DFT results

When conduction electrons in orthorhombic Ba$_2$ZnHfS$_5$ [No. 36] is calculated with HSE06 + SOC, the S (300 K, doping 1e+18 cm⁻³) is -458 μV K⁻¹, the S (300 K, doping 1e+19 cm⁻³) is -265 μV K⁻¹, the S (300 K, doping 1e+20 cm⁻³) is -105 μV K⁻¹ and the S (300 K, doping 1e+21 cm⁻³) is -17 μV K⁻¹.
We ran r²SCAN + SOC on conduction electrons in orthorhombic Ba$_2$In$_2$O$_5$ and found that its S (300 K, doping 1e+18 cm⁻³) is -331 μV K⁻¹, its S (300 K, doping 1e+19 cm⁻³) is -150 μV K⁻¹ and its S (300 K, doping 1e+20 cm⁻³) is -41 μV K⁻¹.